Computed values

| formula | symmetry | case | functional | remark | result |
|---|---|---|---|---|---|
| Si(100)-(2×1) slab fully H-capped at the dimers, one H per dimer atom | - | etch step (*Si)2(*SiH)SiH + H2(g) → (*Si)2SiH2 + *SiH2 (H2 breaking the Si-Si dimer bond), 1.18 nm² cell | ωB97M-V//r²SCAN+rVV10 with a CCSD(T) cluster correction | r2SCAN+rVV10 missed its lab check on barriers | forward activation barrier starting from the adsorbed reactant 2.79 eV; saddle-point energy relative to the separated reactants 2.73 eV; activation barrier in the reverse direction 3.01 eV; effective activation energy E_a,eff (largest uphill climb from any state to a later one) 2.79 eV |
| Si–H bond-breaking reaction of SiH2(GeH3)–H, a cluster model for SiGe, with OH⁻(aq) | - | 3 further explicit waters, etchant at 1 mol/L, associative path | LC-ωPBE-D3(BJ)/SMD//B3LYP-D4 | this method missed its lab check | largest free energy barrier at 25 °C measured from the reactants or any preceding minimum 75.1 kJ/mol; log10 of the pseudo-first-order Eyring rate constant per bond in s⁻¹ at 25 °C and 1 mol/L etchant -0.4 |
| AlMe3 adsorbed on 4H-SiC(0001), with one H on each top Si atom | - | coverage 1.02 per nm², intact | RPBE-D3//r²SCAN+rVV10 | not checked against measurements | adsorption energy relative to ½ Al2Me6 0.02 eV |
| amorphous In-Zn oxide (In:Zn = 1:3) | - | O atom (bonded to 4 Zn; 3.34 Å from the defect) at an O vacancy (charge 0; the missing O was bonded to 2 In and 2 Zn; nearest metals Zn at 1.6 Å, Zn at 1.8 Å, In at 1.9 Å, In at 2.8 Å and Zn at 2.9 Å) | HSE06 on r²SCAN geometries | such values missed their lab check; a learned potential made the glass; the sign means little, as η is near 1 | NQCC C_Q for ¹⁷O 2.57 MHz |
| NH2* adlayer on TiSi(210) (Si termination, b < c < a) | - | 0.97 nm² cell | optB88-vdW//rev-vdW-DF2 | not checked against measurements | average formation energy per adsorbate with respect to NH3 and H2 gases, 1.0 adsorbates/nm² -0.75 eV; average formation energy per adsorbate with respect to NH3 and H2 gases, 4.1 adsorbates/nm² -0.66 eV; average formation energy per adsorbate with respect to NH3 and H2 gases, 6.2 adsorbates/nm² -0.55 eV; average formation energy per adsorbate with respect to NH3 and H2 gases, 8.2 adsorbates/nm² -0.52 eV; average formation energy per adsorbate with respect to NH3 and H2 gases, 12.3 adsorbates/nm² -0.28 eV; average formation energy per adsorbate with respect to NH3 and H2 gases, 13.3 adsorbates/nm² -0.22 eV |
| Si + V system (two neutral atoms in free space) | - | lowest electronic state found, classical scattering by the repulsive part of the potential, V striking Si at rest, by laboratory energy | scalar-relativistic r²SCAN | not checked against measurements | nuclear contribution to the stopping cross section at 281 eV 396 eV Å²; nuclear contribution to the stopping cross section at 844 eV 703 eV Å²; nuclear contribution to the stopping cross section at 2814 eV 1050 eV Å²; nuclear contribution to the stopping cross section at 8441 eV 1410 eV Å² |
| intermediate in the gas-phase oxidative addition of H2 to Rh(CH2CHCH2)(CO)2 to give RhH2(CH2CHCH2)(CO)2 | - | singlet, with both the old and the new bonds | PW6B95-D3(BJ)//ωB97X-D3(BJ) | not checked against measurements | enthalpy at 298 K with respect to the infinitely separated reactants 53.8 kJ/mol |
| amorphous In-Ga mixed oxide with a molar In-to-Ga ratio of 3:1 | - | In atom (bonded to 6 O; 3.70 Å from the defect) at an O vacancy (charge +2; the missing O was bonded to 3 In; nearest metals In at 2.2 Å, In at 2.3 Å, In at 2.3 Å, In at 3.6 Å and In at 3.6 Å) | r²SCAN | such values missed their lab check, which had only other elements; a learned potential made the glass | nuclear quadrupole interaction constant C_Q(¹¹⁵In) 181 MHz; electric field gradient asymmetry parameter 0.77 |
| H interstitial near the amorphous Hf0.5Zr0.5O2/amorphous SiO2 interface | - | 4.5 Å into the amorphous Hf0.5Zr0.5O2 from interface 1, bonded to 1 O at charge +2, bonded to 1 Hf + 1 Zr at charge -2 | HSE06 | one site in one model; a metastable level; the H stays a proton, with its electrons on the stack's own atoms; its depth differs with its charge; this method missed its lab check | (0/-1) charge transition level above the VBM of amorphous Hf0.5Zr0.5O2 2.59 eV; E_C − E_t (0/-1, a-Hf0.5Zr0.5O2) 2.72 eV; (0/-1) charge transition level above the VBM of amorphous SiO2 3.30 eV; E_C − E_t (0/-1, a-SiO2) 4.18 eV |
| gaseous BFCl | - | name: chlorofluoroboron | ωB97M-V//ωB97X-D3(BJ) | - | energy of the relaxed cation relative to the cation at the neutral geometry -1.66 eV; ΔE_relax (anion, neutral geometry → anion geometry) -0.60 eV |
| 5-layer stack of MoS2 in AbA BcB CaC AcA BaB stacking | - | sites lettered from the bottom, anions in capitals | LDA | not checked against measurements | VBM relative to the vacuum level above -5.370 eV; E_C − E_vac,top -4.571 eV |
| WBr4 adsorbed on W(110) | - | - | r²SCAN+rVV10//rev-vdW-DF2 | the same calculation in rev-vdW-DF2 missed its lab check on binding energies; some starts fell apart, so it may be short-lived | harmonic Gibbs free energy of adsorption at 10 Pa and 200 °C -4.69 eV; harmonic Gibbs free energy of adsorption at 10 Pa and 300 °C -4.39 eV; harmonic Gibbs free energy of adsorption at 10 Pa and 400 °C -4.10 eV |
| the gas-phase dissociative electron attachment e⁻ + SiF2(OtBu) → SiF2⁻ + OtBu | - | - | PBE0-D3(BJ)//ωB97X-D3(BJ) | not checked against measurements | thermodynamic threshold (T = 0 K) 2.51 eV |
| MoO2(acac)2 adsorbed on Mo(110) precovered with 4.6 H per nm² | - | 1.75 nm² cell, acac: acetylacetonate | RPBE//rev-vdW-DF2 | the same calculation in rev-vdW-DF2 missed its lab check on clean surfaces; an adsorbed state may be short-lived | binding energy to the surface (negative if bound) -2.48 eV; adsorption energy penalty vs. the clean surface (positive = weaker binding) 0.26 eV |
| fluorine-on-oxygen substitutional defect in amorphous indium-gallium-zinc oxide (In:Ga:Zn molar ratio of 1:3:2) | - | at an O site originally bonded to Ga at 1.84 Å, Zn at 1.88 Å, In at 2.22 Å | DD-PBE0 | a learned potential made the glass; not checked against measurements; one site in one model | energy of reaction of ½F2 with the oxygen vacancy of charge 0 to give a filled site of charge +1 (Fermi level at the bottom of the conduction band, negative if energetically favourable) -3.74 eV; energy of reaction of ½F2 with the oxygen vacancy of charge +2 to give a filled site of charge +1 (Fermi level at the bottom of the conduction band, negative if energetically favourable) -5.48 eV |
| clean (0001) surface of ruthenium | - | surface Ru atom (bonded to H and 9 Ru; level with the adsorbate-free surface's top heavy atom; one of 2 alike) beside the adsorbed product of the step OMe* → H2C=O* + H* (earlier: OMe is adsorbed alone), coverage 0.99 per nm² | RPBE ΔSCF on r²SCAN+rVV10 geometries | the product may have lower forms | Ru 3d5/2 binding energy (referenced to the Fermi level, calibrated to one measured line) 279.69 eV; Ru 3d5/2 binding energy shift relative to the substrate peak -0.31 eV |
| shorted SrRuO3(001)/PbTiO3(001)/SrRuO3(001) MFM stack (tetragonal P4mm ferroelectric, SrO electrode termination) | - | 17 cation planes thick, ending in TiO2, cubic perovskite SrRuO3 strained to fit the film, abrupt single-domain model, with Al in place of all the outermost cations at its top interface, polarized toward the top interface, reached by spontaneous reversal from the opposite polarity, planes counted from the interface that the polarization points away from | r²SCAN+rVV10 | not checked against measurements | average cation charge from Bader analysis in cation layer 13 2.30 e; average cation charge from Bader analysis in cation layer 14 1.43 e; average cation charge from Bader analysis in cation layer 15 2.31 e; average cation charge from Bader analysis in cation layer 16 1.39 e; average cation charge from Bader analysis in cation layer 17 2.52 e |
| [Zn(SO4)(OH)(H2O)4]⁻ anion in water | - | octahedral, singlet, ligand bound by 1 sulfuryl O; ligand, in any protonation state: sulfate | B3LYP-D4/C-PCM with no outer waters | - | bond length from Zn to the ligand's sulfuryl O 2.105 Å; Zn–O(hydroxide) bond distance 1.956 Å; min. Zn–water bond length 2.208 Å; max. zinc–water bond length r(Zn–O_w) 2.235 Å |
| C | Fd-3m | slip by 1/2[1-10] on (111), in the glide set | HSE06 on r²SCAN geometries | not checked against measurements | unstable SFE with both in-plane and out-of-plane relaxation 6283 mJ/m² |
| amorphous-phase In2O3 | - | In atom (bonded to 6 O at 2.10 to 2.25 Å), defect-free, quenched sample 4 | HSE06 on r²SCAN geometries | such values missed their lab check, which had only other elements; a learned potential made the glass | nuclear quadrupole interaction constant C_Q(¹¹⁵In) 129 MHz |
| amorphous Al2O3 with 7.2 OH per nm² | - | band of the symmetric Al-O stretch of OH bonded to two Al (mixed with the skeletal bend at Al bonded to five O; one mode per cell), 1.1 nm² cell | r²SCAN+rVV10 | one small patch, and a learned potential made the glass | average bond length for the stretching mode 1.833 Å; axial component of the bond's Cartesian interatomic force constant 9.9 eV/Å² |
| CaNi2Ge2 | I4/mmm | - | r²SCAN with spin–orbit coupling | not checked against measurements | A_FS (sum of spin-up and spin-down) 31.1 Å⁻²; mean Fermi velocity v_F 5.67 ×10⁵ m/s; density of states at the Fermi level 0.583 states/(eV atom) |
| perovskite-type SrTiO3 | - | (111) film at +0.5% biaxial strain, space group Cc | r²SCAN+rVV10 | not checked against measurements; its symmetry isn't settled | strain-induced energy change ΔE from the zero-stress state 3.0 meV per formula unit; mean in-plane stress (positive for tension) 1.6 GPa |
| vitreous ZrSiO4 | - | reaction Zr-O + H2O → Zr-OH + H-O of one molecule with one Zr-O bond, at one 2.23 Å bond picked as typical, with the attacked Zr bonded to 7 O, and the leaving O to 4 Zr at angles of 97°, 109° and 140° to the bond | r²SCAN on r²SCAN+rVV10 geometries | the same calculation in r2SCAN+rVV10 missed its lab check on reaction energies; a learned potential made the glass; other bonds change too; the search is unsure in glasses with a metal; the attacked bond doesn't fully break | net reaction energy E_rxn (reference: molecule in vacuum and empty glass matrix, negative values favorable) 0.98 eV |